DFT results

LAK on r2SCAN geometries run on a-InGaZnO₄ model prepared by cooling at 3 K/ps, O atom (neighbours Ga at 1.88 Å (which has 4 O), Ga at 2.00 Å (5 O), In at 2.18 Å (5 O), In at 2.28 Å (5 O); 2.24 Å from the defect) at an O vacancy (charge 0; the missing O was bonded to 3 In; nearest metals In at 1.7 Å, In at 2.1 Å, In at 2.4 Å, Ga at 2.9 Å and Ga at 3.5 Å) (remark: such values missed their lab check; a learned potential made the glass) finished: quadrupole coupling C_Q of ¹⁷O = -2.62 MHz, field-gradient asymmetry η = 0.36
PBEsol ΔSCF on r2SCAN+rVV10 geometries run on bare, unpassivated NiSi(010) (space group No. 62, Pnma setting, b shortest), surface Si atom (bonded to H, 4 Ni and Si; 0.1 Å above the adsorbate-free surface's top heavy atom; one of 2 alike) beside reacted Si2H6 (split into H4Si2 (on Ni) and 2 × H (on Si)), surface coverage 0.89 nm⁻² (remark: its lab check passed, but had no case like this; the thin slab distorts; the surface is metastable, as it has a lower form; other products may be lower) finished: core-level Si 2p3/2 binding energy (from the Fermi level, calibrated to one measured line) = 99.38 eV, core-level Si 2p3/2 binding-energy shift (relative to the substrate's own line) = -0.38 eV
r2SCAN on r2SCAN+rVV10 geometries run on a-SiC:H (42 at.% H, Si₄₀C₄₄H₆₀), reaction Si-C + H2 → Si-H + H-C of one molecule with one Si-C bond, attack on Si (linked to 1 H, 3 C) with C leaving (linked to 2 H, 2 Si, at 108°/111°/112° to the breaking bond), for one representative linkage of 1.88 Å (remark: the same calculation in r2SCAN+rVV10 missed its lab check on reaction energies; the glass is a bond-switching model) finished: reaction energy (from the free gas and the empty glass, negative if favourable) = 0.33 eV
transition-state theory on r2SCAN+rVV10 run on amorphous SiO2 with 4.1 OH per nm², tricarbonyl(trimethylenemethane)ruthenium adsorbed on a full inhibitor layer of 2,2,6,6-tetramethyl-3,5-heptanedione (enol) (bound by Hthd + OH* → C11H19O2* + H2O; 1.4 per nm²), less one molecule per cell,, 1.45 nm² cell, gas at 10 Pa (remark: not checked against measurements; one patch of a glass that a learned potential made; the slab has a lower form; with estimated vibrations) finished: log10 of the equilibrium fractional coverage by the intact molecule, ignoring reactions (250 °C) = -6.6
ωB97M-V//ωB97X-D3(BJ) run on gas-phase reaction W(CO)₄(PH₃)⁻ → W(CO)₃(PH₃)⁻ + CO (remark: not checked against measurements) finished: dissociation energy at 0 K = 2.13 eV
hybrid DFT (HSE06) run on SiO₂ on (110) silicon, O atom (bonded to 1 H at 1.00 Å and 2 Si at 1.74 Å; bonded to the added H; 2.6 Å into the amorphous SiO2 from the interface) at interstitial H (charge +1; 3.0 Å into the amorphous SiO2 from the interface) in a stack (remark: one small model of the interface) finished: intrinsic-atomic-orbital (IAO) charge of O (ground state) = -0.76 e
CCSD(T)//ωB97X-D3(BJ) run on gas-phase F⁺ formation via e⁻ + IrF → Ir + F⁺ + 2e⁻ (remark: not checked against measurements; includes a large, rough spin-orbit shift) finished: thermochemical threshold energy at 0 K = 21.35 eV
r2SCAN+rVV10 run on thiophene adsorbed on bare W(110), coverage 0.88 per nm², reacted: split into C4H4 (on W) and S (on W), 2 S-C bonds opened (remark: this method missed its lab check; other products may be lower) finished: reactive adsorption energy from the gas (negative if exothermic) = -5.90 eV
HSE06 on r2SCAN geometries run on β-Ga₂O₃ (C2/m) with substitutional Nb_Ga at a concentration of 3.2×10²¹ cm⁻³ (8.33% of Ga sites), ordered neutral dopants, site CN = 6 (O neighbors), undoped-host lattice (r2SCAN), site sym. m, w/o SOC (remark: not checked against measurements) finished: calculated mean energy of the second-lowest majority-spin Nb d level in the gap (above the valence band edge) = 4.30 eV, calculated bottom of the second-lowest majority-spin Nb d level in the gap (above the valence band edge) = 4.18 eV, calculated top of the second-lowest majority-spin Nb d level in the gap (above the valence band edge) = 4.36 eV, filling of the second-lowest majority-spin Nb d level in the gap = 98 %, share on Nb of the second-lowest majority-spin Nb d level in the gap = 80 %
ωB97X-D3(BJ) run on gaseous InF(NH2)2, name: diamidofluoroindium finished: Hirshfeld charge on the In atom = 0.77 e, Hirshfeld charge on the F atom = -0.39 e, Hirshfeld charge on each amido ligand = -0.19 e
HSE06 on r2SCAN geometries run on amorphous Ga2O3, O atom (bonded to 3 Ga; 3.25 Å from the defect) at interstitial H (charge -1; as a hydroxyl; nearest metals Ga at 2.4 Å, Ga at 2.4 Å, Ga at 2.5 Å, Ga at 2.8 Å and Ga at 3.2 Å) (remark: such values missed their lab check; a learned potential made the glass; metals trap two of the electrons, and in HSE06 such forms are almost never as stable as charge +1; includes a lasting rearrangement of the glass) finished: quadrupole coupling C_Q of ¹⁷O = 6.58 MHz
PBE0-D3(BJ) run on gaseous Ti(vinyl)(NMe2)3 finished: dipole moment = 1.54 D, HOMO energy = -6.20 eV, calculated HOMO-LUMO gap = 5.44 eV, zero-point energy = 750.9 kJ/mol, standard entropy at 298 K = 579 J/(mol K), harmonic wavenumber of the strongest infrared band = 2975 cm-1
HSE06 ΔSCF on r2SCAN+rVV10 geometries run on amorphous HfO₂ surface at a coverage of 6.7 OH per nm², N atom (bonded to 3 H, and to Hf of the surface) of intact adsorbed NH3, surface coverage 0.84 nm⁻² (remark: its lab check passed, but had no case like this; one small patch, and a learned potential made the glass) finished: core-level N 1s binding energy (from the vacuum level of the adsorbate-free surface, calibrated to one measured line) = 405.23 eV
rev-vdW-DF2//r2SCAN+rVV10 run on unpassivated, adsorbate-free Si(001) surface, 2×1, reaction H2O(g) → OH* + H* (dissociative adsorption) at neighbouring atoms of two dimers in one row (bare Ge and bare Ge), 2.36 nm² simulation cell (remark: r2SCAN+rVV10 missed its lab check on barriers; a state with two lone dangling bonds may have a lower, spin-polarized form) finished: transition-state energy (relative to the separated reactants) = 0.24 eV, reverse barrier = 0.92 eV
r2SCAN+rVV10 run on amorphous Si3N4 with 4.3 NH2 and 4.3 NH per nm², reaction N-H* + WOCl4 → N-WOCl3* + HCl, 1.16 nm² cell (remark: this method missed its lab check on barriers; includes a surface proton's move; its edge-sharing tetrahedra may be unusually reactive; one patch of a glass that a learned potential made; the saddle may be that of another motion; the slab has a lower form) finished: activation barrier (from the adsorbed state) = 1.37 eV
RPBE on rescaled r2SCAN geometries run on IrAl intermetallic in Pm-3m, free-standing wire, 1.56 nm across and running along [111],, 74 atoms/cell, cell formula Al₃₇Ir₃₇, 300 K, I ∥ wire axis (remark: not checked against measurements; the k-mesh may miscount a channel) finished: ballistic conductance (Fermi level shifted by -0.2 eV) = 7.28 G₀, ballistic conductance (Fermi level shifted by -0.1 eV) = 10.5 G₀, ballistic conductance (Fermi level shifted by +0.1 eV) = 8.32 G₀, ballistic conductance (Fermi level shifted by +0.2 eV) = 7.70 G₀
transition-state theory on ωB97M-V//r2SCAN+rVV10 run on otherwise H-covered 4H-SiC(11-20), reaction PH2* → PH* + H* (decomposition of an adsorbed fragment; the group's H moves to a surface C atom that is bonded to its site) at two bonded surface atoms (Si-PH2 and bare C), 1.07 nm² cell (remark: r2SCAN+rVV10 missed its lab check on barriers) finished: log10 of the rate constant of crossing the barrier in s⁻¹ (1100 °C) = 9.1, log10 of the rate constant of crossing the barrier in s⁻¹ (1350 °C) = 9.7, log10 of the rate constant of crossing the barrier in s⁻¹ (1600 °C) = 10.2
LAK + Landauer transport run on fcc Ir(111) / one sheet of 2H-MoS2 / fcc Ir(111) junction, listed from the bottom up, matched at 4:3:4 surface cells, strained by up to 0.7%, each crystal's close-packed rows turned from the last one's by 30° then 30°, the two leads aligned, taking the sheet's zigzag rows (remark: the same calculation in r2SCAN missed its lab check on sharp joins of pure metals; an idealized interface) finished: specific resistance = 1.87 fΩ m², mean electron reflection probability = 77.4 %, Landauer conductance per area = 0.4144 ×10¹⁵ S/m²
ωB97M-V/C-PCM//B3LYP-D4 with no outer waters run on complexation equilibrium [Cu(C₂H₃O₂)(H₂O)₅]⁺ + C₂H₃O₂⁻ ⇄ [Cu(C₂H₃O₂)₂(H₂O)₃] + 2 H₂O in water, ligand, in any protonation state: acetate (remark: the same calculation in ωB97M-V/SMD missed its lab check) finished: log10 of the binding constant at 25 °C = 11.4
BEEF-vdW on rev-vdW-DF2 geometries run on Cu(111) (clean surface), ordered monolayer of the thiol C12H10S (R-SH → RS* + ½ H2, R = biphenyl-4-yl), molecular coverage 3.64 nm⁻², 1 per periodic cell (remark: this kind of calculation missed its lab check; without the metal adatoms that real thiolates bind; such changes were mostly too negative) finished: change in work function on coating = -0.89 eV
DD-r2SCAN run on diamond cubic silicon, Sc_Si, spin-polarized, total moment 1 μB at charge state 0 and 0 μB at charge state -1 finished: mass-weighted displacement ΔQ between the charge states (0/-1) = 3.39 amu^½ Å, largest displacement of an atom between the charge states (0/-1) = 0.40 Å
hybrid DFT (HSE06) run on baddeleyite (zirconium dioxide), S_O, Wyckoff position 4e, coordinated by 3 Zr and 1 O at an average distance of 2.21 Å finished: distance from the S atom to its nearest neighbour, Zr (charge 0) = 2.40 Å, displacement of the S atom from the lattice site (charge 0) = 0.78 Å, distance from the S atom to its nearest neighbour, Zr (charge -2) = 2.40 Å, displacement of the S atom from the lattice site (charge -2) = 1.15 Å
TASK run on Si dangling bond back-bonded to two Si and one O near the interface of the Hf₀.₅Zr₀.₅O₂/SiO₂/Si(001) stack, 0.6 Å beneath the top (001) surface of Si in contact with SiO₂, interface 1 (remark: one site in one model; one charge is only metastable; the same calculation in HSE06 failed its lab check) finished: transition level above valence band of Si (0/-1) = 1.28 eV
DFT-PBEsol run on zirconium trialuminide (Al₃Zr) in I4/mmm, exchange of a host Al atom with a neighboring Al vacancy, 4d Al site to a symmetry-equivalent site, d = 2.83 Å, Δr = (-0.5, -0.5, 0) in fractional coordinates, D0_23 (remark: not checked against measurements) finished: energy barrier = 0.59 eV
optB88-vdW//rev-vdW-DF2 run on bond scission of adsorbed CH₂C that gives CHC* and H* on ruthenium (0001) (remark: not checked against measurements) finished: reaction energy (each species adsorbed separately) = 0.03 eV
r2SCAN+rVV10 run on initially bare MgO(100), after replacing 2.8 O per nm² by 2 F each, reaction O(surface) + 2 HF(g) → 2 F(surface) + H2O(g), in-plane supercell area: 1.41 nm2 (remark: not checked against measurements; a rebuilt layer, which a real surface needn't reach) finished: mean reaction energy (from zero up to this coverage) = -2.20 eV, mean reaction energy (from 0.7 per nm² up to this coverage) = -2.43 eV
DD-RSH-CAM run on hexagonal lanthana in P-3m1, Nᵢ (remark: a lower state may be missing; a further charge may be stable; this method missed its lab check) finished: highest stable charge = 3 e
scalar-relativistic r2SCAN run on Sc + Ga system (two neutral atoms in free space), lowest-energy electronic solution found finished: highest occupied orbital energy (0.2 Å apart) = -4.02 eV, highest occupied orbital energy (0.25 Å apart) = -5.01 eV, highest occupied orbital energy (0.3 Å apart) = -5.35 eV, highest occupied orbital energy (0.35 Å apart) = -4.72 eV, highest occupied orbital energy (0.4 Å apart) = -5.05 eV, highest occupied orbital energy (0.45 Å apart) = -5.00 eV
RPBE//rev-vdW-DF2 run on Co(PF2)(PF3) adsorbed on Al/Co-terminated CoAl(110) (remark: the same calculation in rev-vdW-DF2 missed its lab check; some starts fell apart, so it may be short-lived) finished: formation energy (against Co(s), HF(g), PH3(g) and H2(g)) = -3.05 eV
transition-state theory on r2SCAN+rVV10 run on amorphous WO3 with 4.1 OH per nm² (a model of tungsten's native oxide), reaction MoCp2H2 → MoH(C5H5)2* + H* (MoCp2H2 = bis(cyclopentadienyl)dihydridomolybdenum), 1.46 nm² cell, gas at 10 Pa (remark: this method missed its lab check on sticking probabilities; a higher saddle may lie on the way; an unconfirmed saddle; one patch of a glass that a learned potential made; with estimated vibrations) finished: log10 of the prefactor of the reaction from the adsorbed state in s⁻¹ (250 °C) = 12.3, log10 of the rate constant of the reaction from the adsorbed state in s⁻¹ (250 °C) = -0.8
r2SCAN-D4//ωB97X-D3(BJ) run on ligand-exchange pathway from RuF₅ + SiH₂Cl₂ to RuHF₄ + SiHCl₂F in the gas phase (remark: not checked against measurements) finished: reaction enthalpy at 298 K = -207.4 kJ/mol
HSE06-D3(BJ) on r2SCAN+rVV10 geometries run on antiparallel bilayer of GaS on H-MoTe2 in AbA AccA stacking, sites labeled bottom to top, uppercase for anions and lowercase for cations, strained to the same lattice parameter (remark: not checked against measurements; sensitive to the layer spacing, which this method didn't relax) finished: energy relative to AbA BaaB stacking = 118.52 meV per unit cell